First-principles data

With mBJ, we obtain for Hf2Br6Cl [C2] a calculated minimum direct gap minus fundamental gap with the modified Becke–Johnson potential of 0.05 eV.
With r2SCAN+rVV10, we obtain for Cu2O3 [P21/m] a mass density of 5.83 g/cc, an energy relative to the most stable decomposition products of 83 meV/atom and a cohesive energy per atom of 3.95 eV atom⁻¹.